Computed values

compound	symmetry	case	theory	remark	result
Ta2Ti2GeSi	P4mm	+2.25% shear strain between [110] and [001]	r²SCAN+SOC	-	near-Fermi-level density of states (DOS, window half-width ≈ 0.2 eV) 0.506 states/eV per atom; E_strain 2.066 meV per atom; σ_shear 1.825 GPa
BaMg2PtSi	I4mm	-	DFT (r2SCAN)	-	intrinsic resistivity at 300 K 21.2 micro-ohm cm
BaTa2O6	P4/mmm	on the lattice of SrTa2O6	hybrid DFT (HSE06)	-	lowest ω_opt(Γ) (< 0 if imaginary) 68.64 1/cm
CaNa2SiSTe3	Cm	-	DFT (PBEsol)	-	B_0 25 GPa
CuHfN2	P3m1	-	DFT (LDA)	-	near-Fermi-level density of states (DOS, window half-width ≈ 0.2 eV) 0.858 states/eV per atom; mean magnitude of the group velocity on the Fermi surface 2.647 10⁵ m/s
CaAuZn2Si	I4mm	-	DFT (PBEsol)	without LO-TO splitting	highest-frequency Γ mode without LO–TO splitting 342 1/cm
Ni2CoIn3	Cmmm	-	DFT (PBEsol)	-	intrinsic resistivity at 300 K 11.0 micro-ohm cm
CdSbP	C2	+1.5% uniaxial strain parallel to [100]	hybrid DFT (HSE06)	-	cell volume per atom 27.1 Å3/atom
Ni2GeO6	C2/m	-	ωB97X	-	theoretical min. direct gap 7.717 eV
Y2Zr2PbSb	Imma	-	PET-MAD-S 1.6 (machine-learned potential)	-	B_0 65 GPa
Li2SiSeS2	Cc	-	DFT (PBEsol)	-	cell volume per atom 20.3 Å3/atom
ordered Mg0.5Zn0.5Se	R-3m	-1.2% (10-10) biaxial strain	DFT (LDA)	-	E_strain 2.728 meV per atom; half-trace of the in-plane stress tensor (compression negative) -1.929 GPa
PSeCl	P3m1	-	rVV10	-	hole effective mass (harmonic mean over directions) 0.650 m₀; isotropic shear modulus μ (Hill approximation) 20.08 GPa; isotropic Young's modulus in the Voigt–Reuss–Hill (VRH) scheme 50.87 GPa; C11 93.78 GPa; C12 28.90 GPa
NbS2F2	P-1	-	rVV10	doubtful	electron band mass 2.08 m₀
ordered SnGe1.5Si0.5N4	R3m	-	optB88-vdW	doubtful	hole effective mass (harmonic mean over directions) 0.744 m₀
NbVO5	Ama2	+3.6% biaxial strain in the (001) plane	MACE-MPA-0 (machine-learned potential)	-	cell volume per atom 21.4 Å3/atom
FrYSe2	R-3m	-0.8% uniaxial strain parallel to [11-20]	mBEEF	-	E_strain 0.473 meV per atom; uniaxial tensile stress (negative in compression) -0.445 GPa
B4N2PAs	P3m1	at 3 GPa	TM	-	cell volume per atom 9.0 Å3/atom
SrPtZn2	R-3m	using the SrPtAl2 cell parameters	BEEF-vdW	-	theoretical band-gap energy 0.00 eV
Mg4GeSe5	I4/m	+1% (001) biaxial strain	DFT (PBEsol)	without LO-TO splitting	highest-frequency Γ mode without LO–TO splitting 220 1/cm
ordered Mg0.8Zn0.2S0.6Se0.4	Cm	-	hybrid DFT (HSE06)	-	cell volume per atom 23.5 Å3/atom
NaAgAl2S4	I-4	-1% (001) biaxial strain	N12	-	cell volume per atom 21.3 Å3/atom
NiCuAg3	Cm	-	EAM (force field)	-	isotropic shear modulus μ (Hill approximation) 32.80 GPa; isotropic Young's modulus in the Voigt–Reuss–Hill (VRH) scheme 89.98 GPa; largest normal-mode wavenumber at the simulation cell's Brillouin-zone center 188.2 1/cm; alloy formation enthalpy from the I4/m parent compounds NiCu4 and NiAg4 31.76 meV per atom; ν_VRH 0.372; polycrystalline longitudinal sound velocity 4.068 km s⁻¹
PdAuIn4	P4/mmm	-	LAK	doubtful: it includes the strain energy of another functional's geometry	formation energy from the elements -0.33 eV/atom